First-principles data

| compound | symmetry | system | method | remark | result |
|---|---|---|---|---|---|
| Ge2Sb4Se3Te5 | Cm | sheet, 1 layer | rev-vdW-DF2 | - | mean nearest-neighbour (NN) spacing 2.867 angstrom; thickness between the outermost atoms 11.11 angstrom; length of lattice vector a 4.151 angstrom; cell parameter along the b axis 7.155 angstrom |
| rhombohedral Mg2AsCl | #160 | (11-20) face, 10.9 Å thick film | HSE06 | - | E_vac − E_VBM 4.92 eV |
| hexagonal BiMn | #194 | (11-20) face, 8.6 Å thick film | PBE | - | γ_surf 0.73 J m-2 |
| Co3Cu | Pm-3m | - | EAM (force field) | - | polycrystalline transverse sound velocity 2.646 km/s; θ_D^el 394.0 K |
| trigonal ScGe2SbSe5 | #156 | 2D sheet, 1 layer thick | rev-vdW-DF2 | doubtful | E_vac − E_VBM 6.34 eV |
| CuPt-type In0.5Ga0.5As | - | (11-20) face, 8.3 Å thick film | r2SCAN | - | E_vac − E_VBM 5.19 eV |
| anti-Ruddlesden–Popper Ca4As2O | #139 | (100) face, 9.0 Å thick film | r²SCAN+rVV10 | - | γ_surf 1.05 J m-2 |
| δ′-Ti2N | - | - | PBE | - | density of states N(E) averaged over approximately E_F ± 0.4 eV 0.496 states/eV per atom |